Calculated properties

crystal	space group	system	lab value	method	remark	result
W2Nb2S7Se	P3m1	-	-	r²SCAN+D3(BJ)	-	heat of formation -1.06 eV atom⁻¹
NiAs-type MgS	P63/mmc	-	-	PET-OMAD-S (machine-learned potential)	-	energy difference ΔE with respect to the zincblende phase -49.21 meV/atom
Al5Zn	Cmmm	-	-	SevenNet-0 (machine-learned potential)	-	lowest zone-center optical phonon frequency (negative if imaginary) 91.36 cm-1
Ga4CuRu3	R-3m	at 12 GPa	-	WC	-	DOS within ~0.2 eV of E_F 0.252 states/eV per atom
AgAlGeS4	I-4	+2% uniaxial strain along [001]	-	r2SCAN meta-GGA	-	orientationally averaged effective hole mass (harmonic average) 1.315 m_e; median energy of optical transitions 6.443 eV; strain energy per atom 0.685 meV/atom; stress along the uniaxial loading direction (positive for tension) 0.501 GPa
beta-calcium nitride	-	-	Ca3N2 (α, anti-bixbyite, Ia-3): band gap = 1.55 eV	WC	-	calculated bandgap energy 0.83 eV
Zn3Pt3Sc2Zr	Amm2	-	-	rev-vdW-DF2	-	DOS within ~0.2 eV of E_F 0.752 states/eV per atom
Pd7LiCu4	Pmm2	-	-	HSE06 hybrid DFT	doubtful: it includes the strain energy of another functional's geometry	heat of formation -0.21 eV atom⁻¹